Simulation summary

DFT-r2SCAN run on a-In–Ga–Zn–O with cation ratio In:Ga:Zn = 10:1:1, H atom (neighbours In at 1.82 Å (which has 5 O), In at 1.99 Å (4 O); nearest O at 2.60 and 2.66 Å) at an O vacancy with one H 2.6 Å away (charge -1; as H on metal; the missing O was bonded to 3 In; the metals nearest to the vacant site are In at 1.9 Å, In at 2.2 Å, In at 2.3 Å, In at 2.9 Å and Zn at 3.2 Å) (remark: such values missed their lab check, which had only other elements; a learned potential made the glass; it may ionize in a larger cell; metals trap two of the electrons, and in HSE06 such forms are almost never as stable as charge +1) finished: C_Q (e²qQ/h) of ²H = 0.061 MHz, electric field gradient asymmetry parameter = 0.23
r2SCAN ΔSCF on r2SCAN+rVV10 geometries run on clean NiSi(010) surface (indexed in Pnma with b as the shortest axis), surface Ni atom (bonded to 4 Si, and to N of the adsorbate; 0.2 Å above the adsorbate-free surface's top heavy atom; one of 2 alike) beside intact adsorbed Sn(NMe2)4, coverage 0.44 per nm² (remark: its lab check passed, but had no case like this; the thin slab distorts; the surface is metastable, as it has a lower form; its calibration, in a metal, may not carry over; at best metastable, as a reacted form is lower) finished: Ni 2p3/2 binding energy (referenced to the Fermi level, calibrated to one measured line) = 853.01 eV
HSE06 ΔSCF on r2SCAN+rVV10 geometries run on pristine InAs(110), surface In atom (bonded to 3 As, and to Cl of the adsorbate; 0.3 Å below the adsorbate-free surface's top heavy atom) beside the adsorbed product of the step MoO2Cl2 → MoO2Cl* + Cl*, coverage 0.64 per nm² (remark: its lab check passed, but had no case like this; its calibration, in a metal, may not carry over; the product may have lower forms) finished: In 3d5/2 binding energy (referenced to the vacuum level of the adsorbate-free surface, calibrated to one measured line) = 449.19 eV
DD-PBE0 on HSE06 geometries run on beta-silicon nitride, Hg(Si) center, charge -1, spin 1/2, about Cs symmetry, nucleus: Si with 4 N at 1.66 to 1.75 Å, 4.17 Å from the atom with the most spin, mean of 2 alike (remark: the isotropic part lacks core polarization) finished: ²⁹Si isotropic hf coupling (Axx + Ayy + Azz)/3 = 2.76 MHz, anisotropic HF interaction constant b for ²⁹Si (defined by A∥ = a + 2b) = -0.61 MHz